DFT results

With r2SCAN, we obtain for a Zn atom (bonded to 4 O; 2.80 Å from the defect) at an O vacancy (charge 0; the missing O was bonded to 1 In, 1 Ga and 1 Zn; nearest metals Zn at 1.4 Å, Ga at 1.7 Å, In at 1.9 Å, Zn at 2.8 Å and Zn at 3.4 Å) in low-density non-crystalline InGaZnO4 (mass density 5.53 g/cm³) (remark: not checked against measurements; a learned potential made the glass; with the core hole its sign may differ) a Zn 1s binding energy shift without final-state effects, relative to the Zn average in the defect-free film of 0.11 eV and a defect-induced initial-state shift in the Zn 1s binding energy of the same atom of 0.10 eV.